With rev-vdW-DF2, we obtain for CCHCHCHCO(ads) on Rh(111) a smallest bond length between C of the adsorbate and Rh of the surface of 1.92 Å, a smallest bond length between O of the adsorbate and Rh of the surface of 2.10 Å, a length of the longest C-C bond within the adsorbed species of 1.45 Å, a longest carbon-hydrogen bond length in the adsorbate of 1.10 Å and an adsorbate C–O bond length of 1.28 Å. With rev-vdW-DF2, we obtain for CH3CH on the Al/Rh-terminated (110) surface of RhAl a smallest bond length between C of the adsorbate and Rh of the surface of 2.16 Å, a smallest bond length between C of the adsorbate and Al of the surface of 2.19 Å, a smallest bond length between H of the adsorbate and Al of the surface of 1.94 Å, a longest carbon-hydrogen bond length in the adsorbate of 1.14 Å and a d(C–C) in the adsorbate of 1.52 Å.